{"compound": "amorphous-phase Al₂O₃", "system": "reaction Al-O + NH3 → Al-NH2 + H-O of one molecule with one Al-O bond, at one 1.88 Å bond picked for a low transition state, with the attacked Al bonded to 5 O, and the leaving O to 3 Al at angles of 94° and 131° to the bond", "method": "rev-vdW-DF2 on r2SCAN+rVV10 geometries", "remark": "the same calculation in r2SCAN+rVV10 missed its lab check on reaction energies; a learned potential made the glass; other bonds change too; the search is unsure in glasses with a metal; the attacked bond doesn't fully break", "reaction energy relative to the gas-phase molecule and the pristine glass (negative = exothermic) [eV]": 0.38}
{"compound": "an isolated pair of neutral Sc and Re atoms", "system": "lowest electronic state found, relative to the separate atoms", "method": "scalar-relativistic MP2", "remark": "not checked against measurements; lacks spin-orbit coupling, which matters here; less sure, as one determinant describes the pair poorly; far from CCSD(T), as second order isn't enough", "interaction energy ΔE_int at 1.8 Å [eV]": -1.607}
{"compound": "gaseous butanol (BuOH)", "system": "O atom (bonded to H and C), isolated molecule", "method": "PBEsol ΔSCF on r2SCAN+rVV10 geometries", "O 1s ionization potential (IP, relative to vacuum, aligned to one experimental line) [eV]": 538.71, "XPS chemical shift of O 1s vs. O bonded to 2 H in H₂O(g) [eV]": -1.19}
{"compound": "hexagonal ZrNiAl", "space_group": "P-62m", "system": "r2SCAN structure", "method": "HSE06", "ballistic-limit conductance per cross-sectional area, current crossing the (0001) plane [×10¹⁵ S/m²]": 0.564, "ballistic-limit conductance per cross-sectional area, current crossing the (10-10) plane [×10¹⁵ S/m²]": 0.0995, "ballistic-limit conductance per cross-sectional area, current crossing the (11-20) plane [×10¹⁵ S/m²]": 0.0994, "ballistic-limit conductance per cross-sectional area, current crossing the (10-11) plane [×10¹⁵ S/m²]": 0.488}
{"compound": "hcp Ca", "space_group": "P63/mmc", "method": "TASK", "remark": "not checked against measurements", "combined area of the spin-up and spin-down Fermi surfaces [Å⁻²]": 22.2, "average Fermi velocity [×10⁵ m/s]": 6.10, "g(EF), electronic density of states per atom at the Fermi level [states/(eV atom)]": 1.08}
{"compound": "amorphous phase of In-Ga-Zn-O with 2:2:1 cation stoichiometry", "system": "Zn atom (neighbours O at 1.92, 1.98, 2.01 and 2.49 Å; H at 1.68 Å; nearest metal Ga at 2.87 Å; 1.68 Å from the defect) at interstitial H (charge -1; as H on metal; nearest metals Zn at 1.7 Å, Ga at 1.7 Å, Ga at 3.1 Å, Ga at 3.4 Å and Zn at 3.5 Å)", "method": "HSE06 ΔSCF on r2SCAN geometries", "remark": "not checked against measurements; a learned potential made the glass; usually not the lowest form at this charge; without the cell's charged background, about 0.2 eV higher per unit of positive charge", "ΔEB(Zn 2p) with respect to the pristine-film Zn average [eV]": -0.12}
{"compound": "P–SiH₃ bond cleavage in gas-phase P(SiH₃)", "method": "CCSD(T)//ωB97X-D3(BJ)", "remark": "not checked against measurements", "bond dissociation energy at 0 K [eV]": 2.54}
{"compound": "freestanding HfO₂ membrane with (100) faces and 6 cation layers, derived from the antipolar orthorhombic Pbca polymorph", "system": "indexed on a 10.0 × 5.2 × 5.0 Å cell, with 2 HCl taken up on each face per 26 Å² cell", "method": "r2SCAN+rVV10", "remark": "not checked against measurements", "specific surface energy (mean of both faces, relative to the crystal and free HCl at 0 K) [J m⁻²]": -0.19, "E_rel w.r.t. monoclinic P21/c bulk and HCl(g) at 0 K [meV per cation]": -28.9, "energy of the uncleaved crystal above the bulk monoclinic phase (space group P21/c) [meV per cation]": 24.0, "E_ads per HCl on the clean slab (negative if exothermic) [eV]": -2.104}